Computed values

* MoCo3Si4 in No. 146, Ga-on-Si substitution (Ga_Si) (next to 6 Co, 1 Mo and 6 Si), sublattice concentration 1/16: r2SCAN+SOC near-Fermi-level density of states (DOS, window half-width ≈ 0.4 eV) 0.706 states/eV per atom
* MgCdZn2Se2S2 in No. 8: MACE-MPA-0 (machine-learned potential) volume per atom 24 Å³ per atom